First-principles data

[r²SCAN molecular dynamics] Cl/Si(100)-(2×1) (two Cl per dimer, one on each atom), recoil ejection of SiCl from the surface, single MD trajectory, SiCl launched as one body with 9.442 eV at 25° to the outward normal in a random unobstructed azimuth, anchored by 3 Si-Si bonds, Si 1.94 Å under the highest atom, 1.18 nm² cell, 0 K: E_kin,⊥(SiCl) at t = 11.48 fs = 6.68 eV, E_kin,⊥(SiCl) at t = 24.11 fs = 4.49 eV, E_kin,⊥(SiCl) at t = 39.02 fs = 2.58 eV, E_kin,⊥(SiCl) at t = 58.67 fs = 1.71 eV, E_kin,⊥(SiCl) at t = 83.4 fs = 1.12 eV, E_kin,⊥(SiCl) at t = 111.89 fs = 0.87 eV
[r²SCAN molecular dynamics] H-passivated Si0.5Ge0.5(100)-2×1 (one H on every dimer atom) after an uptake of 0.8 HCl/nm², recoil ejection of SiCl from the surface, Si at z_top − 1.93 Å (z_top = highest atom), SiCl kicked as one unit along the outward normal, bonded to the surface via 1 Si-Si and 2 Si-Ge, A = 1.22 nm², T = 0 K, 8.763 eV recoil, single trajectory: E_kin,⊥(SiCl) at t = 10.02 fs = 7.83 eV, E_kin,⊥(SiCl) at t = 20.92 fs = 5.86 eV, E_kin,⊥(SiCl) at t = 35.04 fs = 3.81 eV, E_kin,⊥(SiCl) at t = 50.44 fs = 2.76 eV, E_kin,⊥(SiCl) at t = 70.24 fs = 1.94 eV, E_kin,⊥(SiCl) at t = 92.24 fs = 1.36 eV